Within r2SCAN, TiNi4Cu in F-43m is found to have a volume-normalized absorption cross section of a small nanosphere in water (400–700 nm) of 13 μm²/μm³ and a volume-normalized absorption cross section of a small nanosphere in water (700–1350 nm) of 3.0 μm²/μm³.

Within r2SCAN, tetragonal Ba2Au7Sn in P-4m2 is found to have a volume-normalized absorption cross section of a small nanosphere in water (400–700 nm) of 27 μm²/μm³ and a volume-normalized absorption cross section of a small nanosphere in water (700–1350 nm) of 5.8 μm²/μm³.

tetragonal Ti3Nb in I4/mmm was studied in r2SCAN, where its volume-normalized absorption cross section of a small nanosphere in water (400–700 nm) equals 14 μm²/μm³ and its volume-normalized absorption cross section of a small nanosphere in water (700–1350 nm) equals 5.0 μm²/μm³.

tetragonal SrPdCuSb2 in I-4m2 was studied in r2SCAN, where its volume-normalized absorption cross section of a small nanosphere in water (400–700 nm) equals 17 μm²/μm³ and its volume-normalized absorption cross section of a small nanosphere in water (700–1350 nm) equals 8.7 μm²/μm³.

trigonal Sr6Rh2Ag in P-31m was studied in r2SCAN, where its volume-normalized absorption cross section of a small nanosphere in water (400–700 nm) equals 40 μm²/μm³ and its volume-normalized absorption cross section of a small nanosphere in water (700–1350 nm) equals 8.4 μm²/μm³.

Within r2SCAN, Y2NiCu in Amm2 is found to have a volume-normalized absorption cross section of a small nanosphere in water (400–700 nm) of 22 μm²/μm³ and a volume-normalized absorption cross section of a small nanosphere in water (700–1350 nm) of 5.8 μm²/μm³.

hexagonal SrPtAs in P-6m2 was studied in r2SCAN, where its volume-normalized absorption cross section of a small nanosphere in water (400–700 nm) equals 24 μm²/μm³ and its volume-normalized absorption cross section of a small nanosphere in water (700–1350 nm) equals 4.2 μm²/μm³.

rhombohedral Mg3TaRh4 in R-3m was studied in r2SCAN, where its volume-normalized absorption cross section of a small nanosphere in water (400–700 nm) equals 15 μm²/μm³ and its volume-normalized absorption cross section of a small nanosphere in water (700–1350 nm) equals 5.6 μm²/μm³.

Within r2SCAN, tetragonal MoZn2Al in P4/mmm is found to have a volume-normalized absorption cross section of a small nanosphere in water (400–700 nm) of 13 μm²/μm³ and a volume-normalized absorption cross section of a small nanosphere in water (700–1350 nm) of 8.7 μm²/μm³.

Within r2SCAN, Sm5Ge3C in P63/mcm is found to have a volume-normalized absorption cross section of a small nanosphere in water (400–700 nm) of 15 μm²/μm³ and a volume-normalized absorption cross section of a small nanosphere in water (700–1350 nm) of 6.5 μm²/μm³.

YbIr in Pm-3m was studied in r2SCAN, where its volume-normalized absorption cross section of a small nanosphere in water (400–700 nm) equals 27 μm²/μm³ and its volume-normalized absorption cross section of a small nanosphere in water (700–1350 nm) equals 4.6 μm²/μm³.

Within r2SCAN, monoclinic La3Pt2Au4 in C2/m is found to have a volume-normalized absorption cross section of a small nanosphere in water (400–700 nm) of 17 μm²/μm³ and a volume-normalized absorption cross section of a small nanosphere in water (700–1350 nm) of 7.9 μm²/μm³.

Within r2SCAN, tetragonal CaPd5In2 in I4/mmm is found to have a volume-normalized absorption cross section of a small nanosphere in water (400–700 nm) of 24 μm²/μm³ and a volume-normalized absorption cross section of a small nanosphere in water (700–1350 nm) of 6.1 μm²/μm³.

Within r2SCAN, Ca3Mg2Sn4 in C2/m is found to have a volume-normalized absorption cross section of a small nanosphere in water (400–700 nm) of 10 μm²/μm³ and a volume-normalized absorption cross section of a small nanosphere in water (700–1350 nm) of 2.9 μm²/μm³.

Within r2SCAN, rhombohedral V5Zn2C3 in R-3m is found to have a volume-normalized absorption cross section of a small nanosphere in water (400–700 nm) of 14 μm²/μm³ and a volume-normalized absorption cross section of a small nanosphere in water (700–1350 nm) of 4.3 μm²/μm³.

tetragonal CaLa2Ag3 in P4/mmm was studied in r2SCAN, where its volume-normalized absorption cross section of a small nanosphere in water (400–700 nm) equals 30 μm²/μm³ and its volume-normalized absorption cross section of a small nanosphere in water (700–1350 nm) equals 7.3 μm²/μm³.

Within r2SCAN, orthorhombic LaAl in Cmcm is found to have a volume-normalized absorption cross section of a small nanosphere in water (400–700 nm) of 14 μm²/μm³ and a volume-normalized absorption cross section of a small nanosphere in water (700–1350 nm) of 4.0 μm²/μm³.

Within r2SCAN, tetragonal Pd6CuZn in P4/mmm is found to have a volume-normalized absorption cross section of a small nanosphere in water (400–700 nm) of 18 μm²/μm³ and a volume-normalized absorption cross section of a small nanosphere in water (700–1350 nm) of 4.0 μm²/μm³.

WAlGe in I4mm was studied in r2SCAN, where its volume-normalized absorption cross section of a small nanosphere in water (400–700 nm) equals 8.4 μm²/μm³ and its volume-normalized absorption cross section of a small nanosphere in water (700–1350 nm) equals 5.3 μm²/μm³.

Within r2SCAN, Ni2In-type MnFeGe is found to have a volume-normalized absorption cross section of a small nanosphere in water (400–700 nm) of 17 μm²/μm³ and a volume-normalized absorption cross section of a small nanosphere in water (700–1350 nm) of 6.1 μm²/μm³.

Within r2SCAN, monoclinic Ca2Mg3Au2Al in Cm is found to have a volume-normalized absorption cross section of a small nanosphere in water (400–700 nm) of 20 μm²/μm³ and a volume-normalized absorption cross section of a small nanosphere in water (700–1350 nm) of 5.1 μm²/μm³.

hexagonal ScTiB4 in P6/mmm was studied in r2SCAN, where its volume-normalized absorption cross section of a small nanosphere in water (400–700 nm) equals 13 μm²/μm³ and its volume-normalized absorption cross section of a small nanosphere in water (700–1350 nm) equals 9.1 μm²/μm³.

Within r2SCAN, tetragonal Sr2Ir4ZnSb3 in P-4m2 is found to have a volume-normalized absorption cross section of a small nanosphere in water (400–700 nm) of 21 μm²/μm³ and a volume-normalized absorption cross section of a small nanosphere in water (700–1350 nm) of 5.5 μm²/μm³.

tetragonal Ir2HfGa in P4/mmm was studied in r2SCAN, where its volume-normalized absorption cross section of a small nanosphere in water (400–700 nm) equals 9.8 μm²/μm³ and its volume-normalized absorption cross section of a small nanosphere in water (700–1350 nm) equals 4.5 μm²/μm³.